Computed values

[PBEsol] AgCs2GaF6 (P-3m1): static permittivity = 6.6
[HSE06] LiS (P-1), on the lattice of LiSe: calculated smallest direct gap = 3.219 eV
[HSE12] YGaN2 (I-42d): calculated band gap = 3.92 eV
[mBEEF] Al2CO (I-42d), +2% uniaxial strain along [100], other dimensions held: calculated band gap = 2.48 eV
[LDA] TaWGeSi3 (Amm2): energy of formation = -0.37 eV/atom
[LDA] In6NP4As (R3), -1% biaxial strain in the (0001) plane: calculated band gap = 0.00 eV
[r²SCAN] NiFeSi8 (Cmmm): bulk modulus = 146 GPa
[SCAN+rVV10] tetragonal SiS2 (I-42d), +3.38% shear strain between [110] and [001]: calculated band gap = 3.35 eV
[r²SCAN] La4SeO3 (Pm-3m): bulk modulus = 105 GPa
[PBEsol] Ni5CuB6 (Cm): bulk modulus = 202 GPa
[PBEsol on HSE06 bands with spin–orbit coupling] AlGaP2 (I-42d): hole mobility at 300 K (in the basal plane) = 150.3 cm²/(V s), hole mobility at 300 K (along c) = 151.2 cm²/(V s), hole mobility at 300 K (in the strained plane, on average) = 150.3 cm²/(V s), hole mobility at 300 K (normal to the strained plane) = 151.2 cm²/(V s)
[r²SCAN] Ni2MgO3 (C2/m): energy of formation = -1.78 eV/atom
[r2SCAN+D3(BJ)] V2S5 (P21/m), +0.5% biaxial strain in the (001) plane (remark: without LO-TO splitting): top optical phonon = 560 cm-1
[r²SCAN] InPt2Mg (I4/mmm), -1.5% biaxial strain in the (001) plane: lowest optical phonon at the zone centre (negative if imaginary) = 84.13 cm⁻¹
[HSE06+D3] VNO5 (P4/nmm): volume = 10.5 Å³/atom
[GFN1-xTB (tight binding)] LiAg3I4 (I-42m), +3% biaxial strain in the (001) plane, other dimensions held: energy relative to the unstrained cell = 14.11 meV/atom, mean in-plane stress, positive in tension = 2.063 GPa
[LDA] Cu4SiGeTe6 (Cm): density of states within about 0.4 eV of the Fermi level = 0.234 states/eV per atom
[PBEsol+D3] CuAuCa2P2 (P-6m2): volume = 18.7 Å³/atom
[r²SCAN] Zn3CuCa2 (R-3m): density = 4.967 g/cm³, mean distance to the nearest neighbour = 2.869 Å, lattice constant a = 5.420 Å, lattice constant c = 13.40 Å, mean distance from the Cu site to its 6 nearest neighbours = 2.726 Å
[LDA] GaZnZr4 (I422): density of states within about 0.4 eV of the Fermi level = 0.893 states/eV per atom
[PBEsol] Al4Ni3Fe (P4/mmm), +2.4% biaxial strain in the (100) plane: volume = 11.9 Å³/atom
[PBEsol] Cu2Be (I4/mmm): elastic constant C33 = 210.5 GPa, elastic constant C44 = 123.8 GPa, Drude plasma energy (mean over directions) = 8.546 eV, Drude plasma energy (in the basal plane) = 8.927 eV, Drude plasma energy (along c) = 7.727 eV, resistivity times mean free path, ρλ (mean over directions) = 7.152 10⁻¹⁶ Ω m²
[PBEsol] Hg2Cd3S4Te (Imm2) (remark: without LO-TO splitting): top optical phonon = 268 cm-1
[TPSSh] BeCdSi2As4 (I-4), -2.25% uniaxial strain along [001]: calculated band gap = 1.72 eV